Computed values

Li₂EuGeS₄ (I4̄2m, #121) by DFT-r2SCAN → bulk elastic modulus 45 GPa
BeZnSi₂P₄ (I4̄, #82), temperature: 300, grain: 20, mass of: Zn, mass: 24.3 by Boltzmann equation in r2SCAN, with Zn's mass set to 24.3 → κ_l,avg (T = 300 K, grain size 20 nm, BTE/r2SCAN, mass of one species altered) 8.36 W/m-K
AgZnGaTe₃ (Cm, #8) by AMSET without the carriers' screening of phonons (r2SCAN's bands fitted to HSE06's, with spin-orbit coupling) → hole mobility at room temperature (AMSET) 171 cm² V⁻¹ s⁻¹, maximum p-type power factor at room temperature from AMSET 6.29 μW/(cm K²), thermoelectric power from AMSET for 10¹⁹ holes/cm³ at room temperature 205 μV/K, AMSET hole mobility along the second-best axis at room temperature 100 cm² V⁻¹ s⁻¹, Fröhlich scattering rate for holes in the pristine material at room temperature 29.5 per ps, ratio of POP to total scattering rate for holes in the pristine crystal at room temperature 92 %
Mn₆Si₂B (P6̄2m, #189) by DFT-r2SCAN → volume per atom 11.9 A^3/atom